compound & space group & functional & result & experimental value \\
\hline
dicobalt silicide (Co$_2$Si) & P6$_3$/mmc & r²SCAN & theoretical density 7.813 g/cc; average nearest-neighbor distance 2.287 Å; unit-cell edge length a 3.851 Å; lattice constant c 4.829 Å; average distance from the Co site to its first coordination shell 2.463 Å & Co2Si (Pnma): density 7.28 g/cm³ (273 K) \\
Ti3SnO8 & Immm & r²SCAN & theoretical density 4.984 g/cc; average nearest-neighbor distance 1.962 Å; unit-cell edge length a 6.032 Å; lattice parameter b 6.564 Å; lattice constant c 6.568 Å; average distance from the Sn site to its 6 nearest neighbors 2.047 Å & - \\